Simulation summary

crystal, case, method, remark, harmonic wavenumber [cm-1]
Ge(111) slab with a single H atom adsorbed on every top-layer atom, "band of the Mo-Cl stretch of Cl bonded to Mo (mixed with the skeletal bend at Mo bonded to Cl, Ge and two O; one mode per cell) at the reacting site after the step Ge-H* + MoO2Cl2 → Ge-MoO2Cl* + HCl, 1.2 nm² supercell", GGA-PBEsol, the product may have lower forms, 435